[PBEsol] CaSe (space group P63/mmc): calculated density = 3.844 g/cm³, mean nearest-neighbor separation = 2.958 angstrom, unit-cell edge length a = 4.045 angstrom, lattice parameter c = 7.260 angstrom, ⟨d_NN⟩ (Ca site, 6-fold coordination) = 2.958 angstrom [experiment: CaSe (cubic, Fm-3m): density = 3.8 g/cm³ (298 K)]
[r2SCAN] In₃Ga₅Sb₅As₃ (space group Pmm2, orthorhombic): calculated density = 5.509 g/cm³, mean nearest-neighbor separation = 2.623 angstrom, unit-cell edge length a = 4.324 angstrom, unit-cell parameter b = 4.335 angstrom, lattice parameter c = 24.55 angstrom, ⟨d_NN⟩ (Sb site, 4-fold coordination) = 2.692 angstrom
[rVV10] C₄H₈N₁₂Se₆ (space group P2₁/c, monoclinic): calculated density = 2.710 g/cm³, mean nearest-neighbor separation = 1.353 angstrom, unit-cell edge length a = 7.446 angstrom, unit-cell parameter b = 11.82 angstrom, lattice parameter c = 11.73 angstrom, conventional unit cell angle β = 124.1 degrees
[r2SCAN] cubic perovskite SrZrO₃: calculated density = 5.268 g/cm³, mean nearest-neighbor separation = 2.247 angstrom, unit-cell edge length a = 4.150 angstrom, ⟨d_NN⟩ (Zr site, 6-fold coordination) = 2.075 angstrom [experiment: density = 5.48 g/cm³ (cubic, theoretical (X-ray) density), a = 4.154 Å (cubic perovskite, high-temperature phase, stable above 1360 K)]
[HSE06] TlHgF3 (space group Pm-3m) (remark: doubtful: two programs disagree under PBEsol): calculated density = 8.043 g/cm³, mean nearest-neighbor separation = 2.474 angstrom, unit-cell edge length a = 4.569 angstrom, ⟨d_NN⟩ (Hg site, 6-fold coordination) = 2.284 angstrom
[r2SCAN] InGa5AsBi5 (space group P3m1): calculated density = 6.978 g/cm³, mean nearest-neighbor separation = 2.691 angstrom, unit-cell edge length a = 4.462 angstrom, lattice parameter c = 21.85 angstrom, ⟨d_NN⟩ (Bi site, 4-fold coordination) = 2.750 angstrom
[r2SCAN] NbZrW2C4 (space group Imma), Imma order with 46% unlike pairs: calculated density = 11.20 g/cm³, mean nearest-neighbor separation = 2.207 angstrom, unit-cell edge length a = 6.310 angstrom, unit-cell parameter b = 6.319 angstrom, lattice parameter c = 8.926 angstrom
[HSE06] lead cadmium sulfide (Pb₃Cd₂S₅) (space group I4/mmm, tetragonal): calculated density = 6.885 g/cm³, mean nearest-neighbor separation = 2.710 angstrom, unit-cell edge length a = 4.140 angstrom, lattice parameter c = 28.33 angstrom, ⟨d_NN⟩ (Cd site, 6-fold coordination) = 2.825 angstrom